Formula; Space group; System; Method; Remark; Result
ordered In0.75Al0.25Sb; P3m1; (11-20) slab, 11.3 Å film; HSE06; -; computed Eg 1.4 eV
Ca2Pd2Cu4P5; I4/mmm; neutral Pd vacancy, 26-atom cell; r2SCAN; -; N(E) within ~0.4 eV of EF 0.278 states/eV per atom
CrAg3S4; Fmm2; -; PBEsol; -; "unit cell dimension a 7.883 angstrom; b 7.891 angstrom; c-axis length 10.69 angstrom; D_calc 5.033 g/cm³; average nearest-neighbor distance 2.261 angstrom; average bond length from Cr to its 4 closest atoms 2.131 angstrom"
monoclinic CaGe2O5; -; substitutional cobalt on the germanium site (6-fold site), 1 in 8; HSE06; doubtful: the cells may differ in a second way, such as a distortion that only some of them made, so their differences needn't come from the stated change; computed largest energy gap near the Fermi level 2.411 eV
MoSSe; Pmma; sheet, 1 layer; HSE06+D3; -; "average nearest-neighbor distance 2.422 angstrom; geometric thickness (center to center of the outermost atoms) 3.344 angstrom; unit cell dimension a 3.201 angstrom; b 5.538 angstrom"
Ba4CuAgAu2O8; I4/mmm; -; PBEsol+DMFT; -; m*/m_band 1.015
Cs2ZnSi; Cmcm; -; r2SCAN+D4; -; "computed largest energy gap near the Fermi level 0.768 eV; computed ε(lowest unoccupied) − ε(highest occupied) 0.768 eV"
SrSn2Te3; Immm; (100) slab, 9.1 Å film; BEEF-vdW; -; ionization potential 4.4 eV
AuAg2In; I4/mmm; (100) slab, 4.1 Å film; HSE06; doubtful: it includes the strain energy of another functional's geometry; γ_surf 0.8 J m-2
NiHfAs2; P4/nmm; -; LDA; -; lowest ω_opt(Γ) (< 0 if imaginary) 68.25 cm⁻¹
Ti4CP2N; P-3m1; (11-20) slab, 6.3 Å film; HSEsol; -; computed Eg 0.0 eV
La2NiGeO6; C2/m; neutral nickel on the lanthanum site, 30-atom cell; PBEsol; not the ground state; "computed largest energy gap near the Fermi level 0.287 eV; computed ε(lowest unoccupied) − ε(highest occupied) 0.287 eV"
CdZn6S7; C2; neutral zinc vacancy defect (site 3 of 3), 28-atom cell, from the pure elements; MACE-MPA-0 (machine-learned potential); -; E_f 3.5 eV
Sn3S5Se; Cm; -; rev-vdW-DF2; doubtful; hole eff. mass (directional harmonic avg.) 0.628 m_e
TiCoAl; P63/mmc; substitutional zinc on the aluminum site (site 1 of 2), 1 in 12; HISS; doubtful: the average over energy may be far from the value at the Fermi level itself, and can even change the other way; N(E) within ~0.4 eV of EF 0.183 states/eV per atom
La2Pd4GaAs3; P-4m2; neutral arsenic on the palladium site (site 2 of 3), 30-atom cell; HSE06; -; N(E) within ~0.4 eV of EF 0.342 states/eV per atom
InGaSe3; Cc; neutral selenium vacancy defect (next to 1 Ga and 1 In), 30-atom cell, from the pure elements; r2SCAN; -; E_f 1.4 eV
MgZnSe2; P-6m2; -; PBEsol+D3; -; average volume per atom 23 A^3/atom
MoPd2; Cmcm; (100) slab, 8.2 Å film; HSE06; -; computed Eg 0.0 eV
CrRh4; I4/m; (110) slab, 8.4 Å film; PBEsol; -; WF 4.7 eV
ordered Sc0.2In0.8N; I4/m; -; PBEsol; without LO-TO splitting; highest Γ-point phonon frequency 503 cm⁻¹
Li2MgCdBi2; P-4m2; -; HSE06; -; "computed largest energy gap near the Fermi level 0.338 eV; computed ε(lowest unoccupied) − ε(highest occupied) 0.338 eV"
Cu8Si; I4/mmm; (100) surface, 15.0 Å film; r2SCAN+D3(BJ)-ATM; -; N(E) within ~0.2 eV of EF 0.288 states/eV per atom
HfFe4Ge6; I-42m; -; PET-OMat-S (machine-learned potential); -; average volume per atom 15 A^3/atom